DFT results

Ga<sub>3</sub>Al<sub>2</sub>As<sub>4</sub>Sb (Cm), (010) face, 8.2 Å film; r2SCAN; calculated E<sub>gap</sub> 1.26 eV
rock salt cadmium oxide, Se<sub>Cd</sub>, 1 in 16; r2SCAN; lattice parameter a 4.751 Å; avg. dopant–NN distance (6 neighbors) 2.191 Å; ΔV/V (per-atom volumes) 2.916 %
Ge<sub>3</sub>C<sub>4</sub> (Cm), Ga<sub>Ge</sub> (site 4 of 6), 1 in 18; LDA; electronic density of states near the Fermi level (within about 0.4 eV) 0.179 states/eV per atom
Hf3ZrMn4Rh4Ge4 (P-43m); HSE06; calculated E<sub>gap</sub> 0.93 eV